DFT results

Within r²SCAN on PBEsol geometries, Si randomly substituted for Co in Co (space group P63/mmc) (12.0 for every 100 sites of the host lattice, starting from ferromagnetic order) (remark: this functional tends to overestimate metals' moments) is found to have a mean absolute value of the on-site magnetic moments m_i of 1.44 μB and a largest absolute magnetic moment on any atom of 1.83 μB.